Crystal, Symmetry, Case, Method, Remark, Energy of substitution [eV]
Ga3P2As, "P3m1, #156", "Cd_Ga (site 4 of 6), 1 in 18", DFT (PBEsol), -, 1.1
Y3SnTe2, C2/c, "Se substituting for Te (site 2 of 2), 1 in 12", PET-OMat-S (machine-learned potential), -, -0.7
Hf3TiS4Se4, "P-3m1, #164", "N_S (site 2 of 2), 1 in 12", PET-MAD-S 1.6+D3(BJ) (machine-learned potential), -, 1.5
Ni3Sn, "I4/mmm, #139", "Pb_Sn, 1 in 8", DFT (PBEsol), -, 1.4
TiV8Mo3, P3m1, "Ta substituting for V (site 1 of 4), 1 in 24", MACE-MPA-0 (machine-learned potential), -, 0.6
CdZn3S4, P-4m2, "Ga substituting for Zn (site 1 of 2), 1 in 12", PET-OMat-S (machine-learned potential), -, 0.9
KSrNb2O6, "Cmmm, #65", "B_O (site 2 of 2), 1 in 18", DFT (PBEsol), -, 8.8
MnNiN2, "I-42d, #122", "Cu_Ni, 1 in 8", TM, doubtful: it includes the strain energy of another functional's geometry, 0.7
PbO, I4/m, "Bi substituting for Pb, 1 in 12", rev-vdW-DF2, doubtful: it includes the strain energy of another functional's geometry, 0.7
La5In3O, Fmmm, "Zn substituting for In (9-fold site), 1 in 12", rev-vdW-DF2, doubtful: it includes the strain energy of another functional's geometry, 0.6
Ti3Cu4Al2, P-3m1, "Ga substituting for Al, 1 in 8", DFT (PBEsol), -, 0.1
SrPd2GeP, I4mm, "Pt substituting for Pd, 1 in 10", DFT (PBEsol), -, 0.0
Pt7Ag5, Cm, "Zn substituting for Pt (site 5 of 7), 1 in 21", MACE-MPA-0 (machine-learned potential), -, -0.9
niobium hemicarbide, "P-3m1, #164", "Au_Nb, 1 in 18", HSE06 hybrid DFT, -, 2.9
ZrIrSn, "P-62c, #190", "Al_Sn, 1 in 12", HSE06 hybrid DFT, -, -0.5
Mg6Rh2Pd, "P-3m1, #164", "Ag_Mg (next to 3 Mg, 1 Pd and 3 Rh), 1 in 24", MACE-MPA-0 (machine-learned potential), -, 0.5
Ir2Si, "Pnma, #62", "Ni_Si, 1 in 8", r²SCAN+rVV10, doubtful: it includes the strain energy of another functional's geometry, 2.1
Ga7P6As, "R3, #146", "Sn_Ga (site 3 of 3), 1 in 14", DFT (PBEsol), -, 1.7
VCrB2, "Amm2, #38", "W_V, 1 in 7", r²SCAN+SOC, -, 1.2
Ge6C, "C2/m, #12", "Sb_Ge (site 5 of 6), 1 in 24", SOGGA, doubtful: it includes the strain energy of another functional's geometry, 0.8
NbNi2Si2, "I4/mmm, #139", "Co_Ni, 1 in 10", r²SCAN+rVV10, -, 0.3
NaInTiF6, "P312, #149", "Cl_F, 1 in 18", HSE06 hybrid DFT, -, 2.3
Ru2O5, C2/c, "S substituting for O (site 2 of 3), 1 in 20", r²SCAN+D3(BJ), -, 1.1
HfRh6Si4, "P-6m2, #187", "Ru_Rh (5-fold site), 1 in 18", r2SCAN meta-GGA, -, 0.6